First-principles data

Mo₃Hf₄ (#12)
functional: LDA
electronic DOS in a window of about ±0.2 eV centered on the Fermi energy: 1.142 states/eV per atom

Hf4AlC2Se (P-6m2)
functional: SG4
volume: 15.8 Å³ per atom